PBE+D3(BJ) predicts that an isolated sheet of Janus SSeSn in No. 156 (4 layers) has a cleavage energy of 0.4 J/m2.

GGA-PBEsol gives the (100) face of GeSc2Se2Te2 in No. 44 (8.4 Å film) an ionization potential of 4.5 eV.

GGA-PBE predicts that the (11-20) surface of h-ScN in P63/mmc (5.5 Å film) has an ionization potential of 3.2 eV.

GGA-PBEsol predicts that the (110) surface of chalcopyrite LiInSe2 in I-42d (6.3 Å film) has a surface energy of 0.4 J/m2.